Calculations on a 6-atom Ti cluster on monolayer MoSe2 (unreacted with the surface) with PBEsol (remark: the same calculation in r2SCAN+rVV10 missed its lab check; rests on an intact structure that is metastable against reacting with the surface) yield a relative energy of the upright or heaped isomer with respect to the flat-lying isomer of -1.02 eV.
Calculations on a 3-atom Co cluster on bare rutile TiO2(110) (unreacted with the surface) with r2SCAN+rVV10 (remark: this method missed its lab check; an atom lies within the surface; the lowest form lies wholly beneath the top layer; the two forms lie at unlike depths, so it's no preference of shape; depends on the slab's thickness) yield a relative energy of the upright or heaped isomer with respect to the flat-lying isomer of 0.77 eV.
Calculations on a 3-atom Ir cluster on bare monoclinic WO3(001) (unreacted with the surface) with PBEsol (remark: the same calculation in r2SCAN+rVV10 missed its lab check) yield a relative energy of the upright or heaped isomer with respect to the flat-lying isomer of 0.90 eV.
Calculations on Mn_2 on ML 1T-HfS₂ (without surface reaction) with HSE06+D3(BJ)//r2SCAN+rVV10 (remark: the same calculation in r2SCAN+rVV10 missed its lab check; the program warned about an electronic state) yield a relative energy of the upright or heaped isomer with respect to the flat-lying isomer of 0.58 eV.
Calculations on Zn_5 on low-temperature (α) cristobalite SiO₂(101), 4.9 F·nm⁻² (without surface reaction) with PBEsol (remark: the same calculation in r2SCAN+rVV10 missed its lab check; a larger cell may hold a lower, longer shape; the flat form isn't level) yield a relative energy of the upright or heaped isomer with respect to the flat-lying isomer of -0.61 eV.
Calculations on palladium cluster containing 6 atoms, supported on rhodium(111) (without surface reaction) with RPBE (remark: the same calculation in r2SCAN+rVV10 missed its lab check; a larger cell may hold a lower, longer shape) yield a relative energy of the upright or heaped isomer with respect to the flat-lying isomer of 0.97 eV.
With rev-vdW-DF2, we obtain for a 3-atom Nb cluster on hydroxylated α-Al₂O₃(0001), with 15.3 bridging OH per nm² (without surface reaction) (remark: the same calculation in r2SCAN+rVV10 missed its lab check; may include a change of the surface itself; rests on an intact structure that is metastable against reacting with the surface) a relative energy of the upright or heaped isomer with respect to the flat-lying isomer of -0.19 eV.
Calculations on a 6-atom Ru cluster on monolayer MoTe2 (unreacted with the surface) with PBEsol (remark: the same calculation in r2SCAN+rVV10 missed its lab check; rests on an intact structure that is metastable against reacting with the surface; its magnetic state differs between methods; the flat form isn't level) yield a relative energy of the upright or heaped isomer with respect to the flat-lying isomer of -0.93 eV.
With r2SCAN+rVV10, we obtain for a 6-atom Nb cluster on bare cubic TaN(100), distorted (unreacted with the surface) (remark: this method missed its lab check; rests on an intact structure that is metastable against reacting with the surface; the slab's magnetism may be an artefact; a soft, vacancy-free slab, unlike the real crystal) a relative energy of the upright or heaped isomer with respect to the flat-lying isomer of 1.47 eV.
With RPBE, we obtain for niobium cluster containing 5 atoms, supported on silver(111) (without surface reaction) (remark: the same calculation in r2SCAN+rVV10 missed its lab check) a relative energy of the upright or heaped isomer with respect to the flat-lying isomer of -0.36 eV.
Calculations on the ZrN(100)-supported Re_4 cluster (bare support) (without surface reaction) with r2SCAN+rVV10 (remark: this method missed its lab check) yield a relative energy of the upright or heaped isomer with respect to the flat-lying isomer of 0.99 eV.
With r2SCAN+rVV10, we obtain for antimony cluster containing 6 atoms, supported on iridium(111) (without surface reaction) (remark: this method missed its lab check; a larger cell may hold a lower, longer shape; the program warned about an electronic state) a relative energy of the upright or heaped isomer with respect to the flat-lying isomer of 3.32 eV.
Calculations on Mn 2-atom cluster supported on TiN(111) with a complete F layer occupying the next layer of N sites (without surface reaction) with RPBE (remark: the same calculation in r2SCAN+rVV10 missed its lab check; its magnetic state differs between methods; an idealized termination) yield a relative energy of the upright or heaped isomer with respect to the flat-lying isomer of 0.10 eV.